Simulation summary

[DFT-PBEsol] Sn4Ge3 [P1]: density of states within about 0.4 eV of the Fermi level = 0.120 states/eV per atom
[DFT-PBEsol] ordered Hf0.5Zr2.5In2(1 1 0) surface [P4/mmm], 8.8-Å-thick slab: density of states within about 0.2 eV of the Fermi level = 1.113 states/eV per atom
[DFT-r2SCAN] Cd4HgSeTe4 [Cm]: mean electron effective mass = 0.07 electron masses
[DFT-HSE06] Rb3ErP2O8 [P-3m1] (remark: doubtful): theoretical widest gap near the Fermi level = 6.043 eV
[DFT-PBEsol] W5Mo4(1 0 0) surface [I4/mmm], 14.1-Å-thick slab: surface energy = 4.09 J/m²
[DFT-r2SCAN] Nb8V2Mo, (100)-oriented film, thickness ≈ 8 Å, indices referred to the ordered cell: work function = 3.98 eV
[DFT-PBEsol] CsK2I3 [I4/mmm]: elastic constant C44 = 2.78 GPa, Poisson's ratio (Hill average) = 0.297, longitudinal speed of sound in a polycrystal = 2.294 km/s, transverse speed of sound in a polycrystal = 1.232 km/s, elastic Debye temperature = 112.7 K
[r2SCAN+rVV10] Mg3YNi8 [R3m], calcium at the magnesium position (next to 4 Mg and 12 Ni), 1/12 substitution: substitution energy = 0.05 eV
[DFT-r2SCAN] In2AlAs3 [Cmc21]: volume = 26.4 Å³ per atom
[optPBE-vdW] chalcopyrite cadmium germanium phosphide [I-42d]: theoretical widest gap near the Fermi level = 0.506 eV, theoretical gap between filled and empty levels = 0.506 eV [measured: band gap = 1.72 eV (chalcopyrite, 298 K, direct)]
[SG4] Ta5Mo4 [P-3m1], Nb substituting for Ta (site 3 of 3), 1 in 20: density of states within about 0.4 eV of the Fermi level = 0.817 states/eV per atom
[r2SCAN+D3(BJ)-ATM] HfGaAl(0 0 1) surface [P4/nmm], 20.9-Å-thick slab: density of states within about 0.2 eV of the Fermi level = 0.432 states/eV per atom
[DFT-r2SCAN] TaWSi(0 1 0) surface [Ima2], 6.0-Å-thick slab: mean distance to the nearest neighbour = 2.504 Å, distance between the film's outermost nuclei = 4.573 Å, shortest distance between two atoms = 2.447 Å
[DFT (LDA)] δ-AuSn [P63/mmc], Ni substituting for Au, 1 in 16 (remark: doubtful): density of states within about 0.4 eV of the Fermi level = 0.338 states/eV per atom
[EAM (force field)] cobalt aluminide(0 0 1) surface [P213], 4.5-Å-thick slab (remark: doubtful): surface energy = 2.08 J/m²
[DFT-r2SCAN] Hf3Mo2Pd [Cmmm]: lattice constant a = 4.748 Å, lattice constant b = 13.81 Å, lattice constant c = 3.302 Å
[SevenNet-l3i5 (machine-learned potential)] YSc4In3N8 [P2/m], neutral scandium vacancy (site 2 of 2), 32-atom supercell, referenced to the pure elements: formation energy = 6.89 eV
[WC] SrMg6AlIn [P4mm]: theoretical band gap = 0.00 eV
[DFT-r2SCAN] Ru6IrAg [P4/mmm], Pd substituting for Ag, 1 in 4: lattice constant a = 3.812 Å, lattice constant c = 7.669 Å, mean distance from the doped site to its 12 nearest neighbours = 2.703 Å, change in volume per atom = -0.425 %
[DFT-HSE06] Pt2Ni5 [C2/m]: net magnetic moment = 0.78 μB per atom
[DFT-HSE06] chromium silicon telluride [R-3], free-standing 2D crystal, layer number N = 1: largest spin moment on one atom = 3.441 μB
[r2SCAN+D3(BJ)] SrBi2O4 [R-3m], free-standing 2D crystal, layer number N = 1: cleavage energy = 0.32 J/m²
[PET-OMAD-S (machine-learned potential)] Sc4AsS3 [I4/mmm] (remark: without LO-TO splitting): highest zone-center phonon frequency = 324 cm⁻¹
[MS-B86bl] MoPd2 [R-3m]: volume = 14.9 Å³ per atom